Computed values

We ran LDA on HfZrGeSi (P4/mmm) and found that its E_form is -0.72 eV atom⁻¹.
We ran r2SCAN on ordered Ta0.5Nb0.5P (P4/mmm) and found that its E_form is -0.60 eV atom⁻¹.
We ran optB88-vdW on NbSiC2 (P3m1) and found that its E_form is 0.06 eV atom⁻¹.
We ran PBE on CaC2-I (I4/mmm) and found that its E_form is -0.07 eV atom⁻¹. Experiment gives CaC2 (I4/mmm) a formation enthalpy of -59.8 kJ/mol (298 K).
When L12 LaSn3 (Pm-3m) is calculated with LDA, the E_form is -0.65 eV atom⁻¹. As measured, LaSn3 (Pm-3m) has a formation enthalpy of -60.6 kcal/mol (AuCu3 type).
When GeSiC2 (P-4m2) is calculated with PBEsol, the E_form is 0.07 eV atom⁻¹.
When InGaAl2N4 (I-4) is calculated with PET-MAD-S 1.6 (machine-learned potential), the E_form is -0.99 eV atom⁻¹.
We ran PET-OMAD-S (machine-learned potential) on Heusler TiPd2Al (Fm-3m) and found that its E_form is -0.77 eV atom⁻¹.
When NbVN2 (P-6m2) is calculated with LDA, the E_form is -1.54 eV atom⁻¹.
We ran PET-MAD-S 1.6 (machine-learned potential) on NbWC (P4/nmm) and found that its E_form is -0.43 eV atom⁻¹.
When Co2RhAl3 (P-3m1) is calculated with revTPSS (remark: doubtful: it includes the strain energy of another functional's geometry), the E_form is -0.74 eV atom⁻¹.
When Ti2MoAl5 (P4/mmm) is calculated with RPBE, the E_form is -0.32 eV atom⁻¹.
We ran r2SCAN on TiPtAl2 (P3m1) and found that its E_form is -0.45 eV atom⁻¹.
We ran LDA on Ti2RuCu (P4/mmm) and found that its E_form is -0.39 eV atom⁻¹.
When Y3MgTl2 (P-3m1) is calculated with LAK (remark: doubtful: it includes the strain energy of another functional's geometry), the E_form is -0.23 eV atom⁻¹.
When Zr2MoN (P63/mmc) is calculated with r2SCAN, the E_form is -0.74 eV atom⁻¹.